Within r2SCAN+SOC, Rb₂LiYAt₆ (Fm3̄m, No. 225) is found to have an E_g (r2SCAN+SOC) of 2.39 eV.
CsCu₂AtCl₂ (P2₁/m, No. 11) was studied in r2SCAN+SOC, where its E_g (r2SCAN+SOC) equals 1.84 eV.
HgTlAt (P4/nmm, No. 129) was studied in r2SCAN+SOC, where its E_g (r2SCAN+SOC) equals 0.62 eV.
C₂₀H₃₀N₈O₈ (P1̄, No. 2) was studied in r2SCAN+SOC, where its E_g (r2SCAN+SOC) equals 2.24 eV.
Within r2SCAN+SOC, SrCeGe2O7 (C2) is found to have an E_g (r2SCAN+SOC) of 2.36 eV.
Within r2SCAN+SOC, Ba₂Bi₂Si₄O₁₃ (C2/c, No. 15) is found to have an E_g (r2SCAN+SOC) of 3.93 eV.
Within r2SCAN+SOC, C₂₀H₁₄F₂O₃ (P1̄, No. 2) is found to have an E_g (r2SCAN+SOC) of 3.15 eV.
Within r2SCAN+SOC, K₄Mg₃F₁₀ (I4/mmm, No. 139) is found to have an E_g (r2SCAN+SOC) of 7.74 eV.
Ge₃AsP₂ (C2/m, No. 12) was studied in r2SCAN+SOC, where its E_g (r2SCAN+SOC) equals 0.74 eV.
Within r2SCAN+SOC, K4RaH6 (Cmcm) is found to have an E_g (r2SCAN+SOC) of 3.20 eV.
Within r2SCAN+SOC, C₁₆H₈In₂O₁₀ (I4₁22, No. 98) is found to have an E_g (r2SCAN+SOC) of 3.69 eV.
Mg2WO5 (Cmcm) was studied in r2SCAN+SOC, where its E_g (r2SCAN+SOC) equals 2.82 eV.